Calculated properties

## CoPtSi₂ (Pmc2₁), (010) surface plane, film 11.8 angstroms in thickness
PW91 results
density of states N(E) averaged over approximately E_F ± 0.2 eV: 0.310 states/eV per atom

## CoPd (R3̄m), (112̄0) surface plane, film 8.0 angstroms in thickness
WC results
density of states N(E) averaged over approximately E_F ± 0.2 eV: 1.263 states/eV per atom
spin polarization ratio near the Fermi energy: -75.08 %
maximum local spin moment: 2.068 μ_B

## InSb, (100)-oriented slab, thickness of about 12 Å, with substitution of the outermost Sb by N
r2SCAN meta-GGA results
remark: doubtful
density of states N(E) averaged over approximately E_F ± 0.2 eV: 0.281 states/eV per atom

## CsCuCl₂Br (Cmcm), (100) surface plane, film 10.8 angstroms in thickness
DFT (PBE) results
density of states N(E) averaged over approximately E_F ± 0.2 eV: 0.802 states/eV per atom
spin polarization ratio near the Fermi energy: -41.14 %
maximum local spin moment: 0.450 μ_B